Calculated properties

[r²SCAN] InAlB₂SbP₃ (Pmm2, #25): mean separation ⟨d⟩ between antimony and its 2 closest neighbors = 2.382 Å
[r²SCAN+D3(BJ)] AlB₂N₃ (Cmc2₁, #36): average volume per atom = 7.2 Å3/atom
[r²SCAN+rVV10] Cd₂Mn₃SSe₄ (R3m, #160) (remark: not the ground state): net magnetic moment μ = 1.50 μB/atom
[r²SCAN] MgZn₂In₂O₆ (R3m, #160), +1% equibiaxial strain in (112̄0): average volume per atom = 12.8 Å3/atom
[r²SCAN] La₂Se₃ (C2/c, #15): average volume per atom = 34.9 Å3/atom
[HSE06] La₂Au₃Sb (Pmm2, #25) (remark: doubtful: it includes the strain energy of another functional's geometry): E_f = -0.94 eV per atom
[PBEsol] In4AsSb3 (Pmm2), -1% biaxial strain in the (001) plane: lowest optical-branch frequency at the BZ center (negative for an imaginary mode) = 34.57 cm^-1
[HSE06] WSi (P2₁3, #198), at the lattice parameters of CrSi: average DOS within approximately ±0.2 eV of the Fermi level = 0.347 states/eV per atom